Calculated properties

At the r²SCAN+rVV10 and r²SCAN level, orthorhombic ordered Mg0.75Hg0.25Se (Pmn21) shows a largest shear thickness coupling k2 of 4.2 %, a largest clamped film e31f of 0.38 C/m² and a largest harvesting figure of 1.7 GPa.